DFT results

| crystal | case | method | remark | ionization energy [eV] |
|---|---|---|---|---|
| In₆Se₅S | nanosheet, in-plane strain: -1.2%, biaxial | DFT-LDA | - | 6.37 |
| SnMgO₂ | nanosheet | r2SCAN meta-GGA | doubtful | 5.80 |
| Hf2Zr3S10 | sheet, +2.4% biaxial strain in its plane | GGA-PBE | - | 6.59 |
| SnZnSSe | nanosheet, uniaxial ΔL/L0 = +2% along the in-plane direction orthogonal to a shortest lattice vector | HSE06 hybrid DFT | doubtful | 5.28 |
| ordered ReSe₁.₅S₀.₅ | nanosheet | GGA-PBE | doubtful | 5.25 |
| PtTe₂ | nanosheet | GGA-PBE | - | 4.80 |
| ordered MoSe₀.₅Te₁.₅ | nanosheet, +1% uniaxial strain along the shortest lattice vector | HSE06 hybrid DFT | doubtful | 5.49 |
| WS₂ | nanosheet | optB88-vdW | - | 5.98 |
| YTe₂I₂ | nanosheet | GGA-PBEsol | - | 5.56 |
| WTe₂ | nanosheet | GGA-PBEsol | - | 4.70 |
| Hf2S3Se | sheet | r2SCAN meta-GGA | - | 6.35 |
| InS | nanosheet | GGA-PBE | - | 6.36 |
| WSSe | nanosheet, uniaxial ΔL/L0 = +3% along the in-plane direction orthogonal to a shortest lattice vector | GGA-PBEsol | - | 5.42 |
| AgP₂BiSe₆ | nanosheet | GGA-PBE | doubtful | 5.72 |
| PbO | sheet, on the lattice of SnO | RPBE | - | 4.61 |
| VReS₂Se₂ | nanosheet, lattice fixed to that of MoReS₂Se₂ | rSCAN | doubtful | 5.96 |